Computed values

| Formula | Symmetry | Method | Frequency of the lowest Γ-point optical mode (negative values denote imaginary frequencies) [cm^-1] |
|---|---|---|---|
| CdZnSeTe | R3m | MACE-MPA-0+D3(BJ) (machine-learned potential) | 29.04 |